First-principles data

HSE run on Hf₂Zn₃Si in Fmmm finished: computed energy gap = 0.00 eV